Simulation summary

With B3LYP-D4/C-PCM, we obtain for the aqueous cleavage of the Si-Si bond of SiH3-SiH3 (a cluster model of silicon) by water (1 further explicit water, in pure water, direct path with no adduct) (remark: this method missed its lab check) a rise in G at 25 °C evaluated between the same two points as the ωB97M-V barrier of 168.3 kJ/mol.